DFT results

Within optB88-vdW, 4Hb-TaSe2 (P6_3/mmc) is found to have an energy of formation of -0.82 eV per atom.

In experiments on CdAs2 (tetragonal, I4122), the band gap is 1.0 eV. CdAs2 (Pna2_1) was studied in HSE06, where its calculated band gap equals 1.65 eV.

Within r²SCAN+rVV10, Y2IrGa3 (Cm) is found to have a density of 8.23 g/cm³, an energy above competing phases of 41 meV/atom, a cohesive energy of 5.06 eV/atom and a states at Fermi level of 0.56 per eV per atom.

MgMnTe2 (Pna2_1) was studied in r²SCAN+rVV10, where its largest atomic moment equals 4.36 μB, its magnetisation equals 0.00 T and its lead of parallel spins over the best other order equals -54 meV per magnetic atom.